formula  space group  case  theory  remark  result
orthorhombic Co3Ni3P4  #25  -  DFT-PBEsol  doubtful  density of states within about 0.4 eV of the Fermi level 0.417 states/eV per atom
BaSr3  Fm-3m  -  DFT-PBE  -  energy of formation 0.01 eV per atom
trigonal ordered Ga0.5Al0.5Sb  #156  -  PBE+D3(BJ)  -  theoretical smallest direct gap 0.192 eV
cubic Sc4Ir7Si6  #229  Hf-on-Sc substitution, 1 in 8  r2SCAN+D3(BJ)-ATM+SOC  doubtful: it includes the strain energy of another functional's geometry  substitution energy 0.19 eV